DFT results

Compound & Symmetry & System & Theory & Remark & Result \\
\hline
Sr2HfFeO6 & Fm-3m & - & DFT (PBEsol) & - & density of states within about 0.2 eV of the Fermi level 0.372 states/eV per atom; spin polarisation near the Fermi level -100 %; largest spin moment on one atom 1.655 μB \\
L12 TaCo₃ & Pm-3m, #221 & biaxially strained by +1.5% in the (110) plane, cell otherwise fixed & optB88-vdW & - & density of states within about 0.2 eV of the Fermi level 1.087 states/eV per atom; mean Fermi velocity 2.400 10⁵ m/s; energy relative to the unstrained cell 8.829 meV/atom; mean in-plane stress, positive in tension 8.389 GPa \\
Ti2Ni2GeSi3 & Pm & -1% uniaxial strain along [100] & DFT (PBE) & - & density of states within about 0.2 eV of the Fermi level 0.626 states/eV per atom; energy relative to the unstrained cell 0.818 meV/atom; uniaxial stress, positive in tension -1.577 GPa \\
TiCoNi₂Al₂ & P3m1, #156 & (0001) in-plane biaxial strain of +3% & LDA (VWN) & - & density of states within about 0.2 eV of the Fermi level 0.846 states/eV per atom \\
VO2 & Fm-3m & - & r²SCAN+rVV10 & - & density of states within about 0.2 eV of the Fermi level 0.602 states/eV per atom; mean Fermi velocity 1.528 10⁵ m/s; spin polarisation near the Fermi level 99.99 %; largest spin moment on one atom 1.170 μB \\
NaTiNBr & R3m, #160 & - & SCAN & doubtful & density of states within about 0.2 eV of the Fermi level 0.192 states/eV per atom; spin polarisation near the Fermi level 93.53 % \\
TaAlAs & C2 & - & DFT (PBEsol) & - & density of states within about 0.2 eV of the Fermi level 0.484 states/eV per atom \\
Si₄GeCSn₂ & Cm, #8 & (001) in-plane biaxial strain of +0.75% & revPBE+D3(BJ) & - & density of states within about 0.2 eV of the Fermi level 0.100 states/eV per atom \\